DFT results

Compound; Space group; Functional; N(E) within ~0.2 eV of EF [states/eV per atom]
Rh2Pt3; I4/mmm; BEEF-vdW; 1.846